Crystal & System & Method & Remark & Zr 3d5/2 BE (vs. E_vac of the adsorbate-free surface, one-point calibration to experiment) [eV] \\
\hline
clean (-111) face of ZrO2 in the monoclinic phase & surface Zr atom (bonded to 6 O, and to Cl of the adsorbate; 1.3 Å below the adsorbate-free surface's top heavy atom; one of 2 alike) beside reacted Cl2 (split into Cl (on O) and Cl (on Zr)), surface coverage 0.75 nm⁻² & r²SCAN ΔSCF on r²SCAN+rVV10 geometries & its lab check passed, but had no case like this; its calibration, in a metal, may not carry over; other products may be lower; less sure for a transition metal in a compound & 186.81 \\